crystal, symmetry, case, method, remark, result
Cd3BeS8, R3, -, r²SCAN, -, hydrogenic donor binding energy 78.7 meV; donor Bohr radius 8.0 Å; total (electronic + ionic) dielectric constant ε0 for screening of a point charge 11.7
Ni8Cu3Ga4Ge2Si2, Amm2, -, r²SCAN, -, ΔHf -0.23 eV/atom
MgHf4N5, I4/m, -, r²SCAN, 96% if the elements aren't told apart, surface area fraction of the dominant form on the equilibrium crystal shape 63 %
CeTbSe3, R3c, "neutral Tb vacancy, Tb-rich", r²SCAN, -, E_form 5.55 eV